First-principles data

Experiment gives WSi2 (I4/mmm) a = 3.218, c = 7.9 Å (tetragonal) and a density of 9870 kg/m³, or 9.87 g/cm³ (C11b). At the DFT-PBEsol level, tetragonal WSi₂ (No. 139) shows a lattice constant a of 3.204 Å, a lattice constant c of 7.820 Å, a density of 9.930 g/cm³, a mean distance to the nearest neighbour of 2.596 Å, a shortest distance from Si to its first shell of neighbours of 2.590 Å and a longest distance from Si to its first shell of neighbours of 2.622 Å.